DFT results

[HSE] regular Si-Si bond with an added F atom near the SiO2/Si0.5Ge0.5(001) interface, Si0.5Ge0.5 strained to Si, 1.6 Å into the Si0.5Ge0.5 from interface 1 (remark: one site in one model; shallow levels aren't counted; its depth differs with its charge): preferred charge state in the p-type limit (Fermi level at the Si0.5Ge0.5 VBM) = 1 e, stable defect charge state at EF = EC of Si0.5Ge0.5 = -1 e